Simulation summary

aqueous-phase hydrolysis of the Si–C linkage in Si(OH)3-CH3, a cluster mimicking a low-dielectric-constant organosilicate, with the assistance of NH3, 3 further explicit waters, etchant at 1 mol/L, associative path
functional: DLPNO-CCSD(T)/CBS//B3LYP-D4 plus ωB97M-V/SMD solvation
remark: this method missed its lab check
G_rel of the reactant complex (RC) at 25 °C, with the infinitely separated reactants set to zero: 18.1 kJ/mol
ΔG‡(TS1) vs. separated reactants (Si–O formation + H transfer, 25 °C): 75.7 kJ/mol
ΔG(separated reactants → intermediate adduct) at 25 °C: 72.8 kJ/mol
ΔG_TS2 relative to the free reactants (Si-C breaking with H transfer, T = 25 °C): 171.0 kJ/mol
ΔG of the product complex vs. separated reactants (25 °C): -68.0 kJ/mol

the aqueous cleavage of the Si-O bond of Si(OH)3-OH by acetic acid, 3 further explicit waters, etchant at 1 mol/L, associative path
functional: LC-ωPBE-D3(BJ)/SMD//B3LYP-D4
remark: this method missed its lab check
G_rel of the reactant complex (RC) at 25 °C, with the infinitely separated reactants set to zero: 18.3 kJ/mol
ΔG‡(TS1) vs. separated reactants (Si–O formation + H transfer, 25 °C): 67.0 kJ/mol
ΔG(INT1, adduct) at 25 °C relative to separated reactants: 51.3 kJ/mol
ΔG of the second intermediate vs. separated reactants (adduct, 25 °C): 51.2 kJ/mol
relative free energy of TS2 at 25 °C (Si-O cleavage, separated reactants taken as zero): 68.1 kJ/mol
ΔG of the product complex vs. separated reactants (25 °C): 33.9 kJ/mol

Si–N bond rupture upon NH3 attack on the silicon nitride model compound Si(NH2)2F-NHSiH3 in aqueous media, 3 further explicit waters, etchant at 1 mol/L, associative path
functional: ωB97M-V/C-PCM//B3LYP-D4
remark: this method missed its lab check
G_rel of the reactant complex (RC) at 25 °C, with the infinitely separated reactants set to zero: 29.7 kJ/mol
ΔG(INT1, adduct) at 25 °C relative to separated reactants: 32.9 kJ/mol
free energy of the hydrogen-transfer transition state TS2 with respect to the isolated reactants at 25 °C: 33.6 kJ/mol
ΔG of the second intermediate vs. separated reactants (adduct, 25 °C): -14.6 kJ/mol
Gibbs energy of the third activated complex (Si-N bond forming) minus the summed Gibbs energies of the individual reactants at 25 °C: 50.6 kJ/mol
ΔG(INT3, adduct) vs. separated reactants at 25 °C: 41.1 kJ/mol

the aqueous cleavage of the Si-O bond of Si(OSiH3)(OH)2-OSiH3 (a cluster model of SiO2) by NH2O⁻, 3 further explicit waters, etchant at 1 mol/L, associative path
functional: LC-ωPBE-D3(BJ)/SMD//B3LYP-D4
remark: this method missed its lab check
G_rel of the reactant complex (RC) at 25 °C, with the infinitely separated reactants set to zero: -27.0 kJ/mol
Gibbs free energy of the first transition state (Si-O bond formation) relative to the separated reactants at 25 °C: 27.3 kJ/mol
ΔG(separated reactants → intermediate adduct) at 25 °C: -1.4 kJ/mol
relative free energy of TS2 at 25 °C (Si-O cleavage, separated reactants taken as zero): 37.8 kJ/mol
ΔG of the product complex vs. separated reactants (25 °C): -4.3 kJ/mol

aqueous cleavage of the In-O bond of In(OH)2(H2O)-OSi(OH)3 (a cluster model of a silicate of In) by water, 3 further explicit waters, in pure water, hydrolysis
functional: ωB97M-V/C-PCM//B3LYP-D4
remark: this method missed its lab check; includes the metal's uptake of water; the metal may hold too few waters; forms with a further bridge, which can be much lower, were left out
G_rel of the reactant complex (RC) at 25 °C, with the infinitely separated reactants set to zero: -35.3 kJ/mol
ΔG_TS relative to the free reactants for In–O bond scission at 25 °C: -5.0 kJ/mol
ΔG of the product complex vs. separated reactants (25 °C): -18.7 kJ/mol

the aqueous cleavage of the Si-O bond of Si(CH3)-O at a corner of the cage Si4O6, whose other corners bear H (a cluster model of a low-k organosilicate) by H3PO4, 3 further explicit waters, etchant at 1 mol/L, associative path
functional: ωB97M-V/SMD//B3LYP-D4
remark: this method missed its lab check
G_rel of the reactant complex (RC) at 25 °C, with the infinitely separated reactants set to zero: 30.9 kJ/mol
ΔG(separated reactants → intermediate adduct) at 25 °C: 67.1 kJ/mol
Gibbs energy change from the separated reactants to transition state 2 (Si–O bond scission accompanied by 2 hydrogen transfers) at 25 °C: 71.8 kJ/mol
ΔG of the product complex vs. separated reactants (25 °C): -43.7 kJ/mol

Ge–Si bond oxidation in GeH2(OH)-SiH3 (SiGe cluster model) by aqueous H2O2, 3 further explicit waters, etchant at 1 mol/L, multistep oxidation
functional: ωB97M-V/C-PCM//B3LYP-D4
remark: this method missed its lab check
G_rel of the reactant complex (RC) at 25 °C, with the infinitely separated reactants set to zero: 21.0 kJ/mol
G_rel of the 1st TS (Si–O formation with 2-fold H transfer, 25 °C, separated reactants as reference): 85.8 kJ/mol
ΔG(INT) vs. separated reactants (bond intact, 25 °C): 54.5 kJ/mol
Gibbs energy of the second transition state relative to the separated reactants (Ge-O forms, Ge-Si breaks, O-O breaks and 2 H transfers, 25 °C): 89.0 kJ/mol
ΔG of the product complex vs. separated reactants (25 °C): -430.9 kJ/mol

Ga–As bond oxidation in Ga(OH)2(H2O)-AsH2 (GaAs cluster model) by aqueous H2O2, no further explicit waters, etchant at 1 mol/L, multistep oxidation
functional: PBE0-D3(BJ)/SMD//B3LYP-D4
remark: this method missed its lab check; includes the metal's uptake of water; the metal may hold too few waters
G_rel of the reactant complex (RC) at 25 °C, with the infinitely separated reactants set to zero: 11.2 kJ/mol
Gibbs energy of the first transition state relative to the separated reactants (Ga-O forms, Ga-O breaks and H transfer, 25 °C): 62.6 kJ/mol
ΔG(separated reactants → intermediate) at 25 °C, with the bond still intact and a new ligand other than water on the metal: 11.7 kJ/mol
Gibbs energy of the second transition state relative to the separated reactants (Ga-O forms, As-O forms, Ga-As breaks, O-O breaks and 2 H transfers, 25 °C): 102.2 kJ/mol
ΔG of the product complex vs. separated reactants (25 °C): -293.7 kJ/mol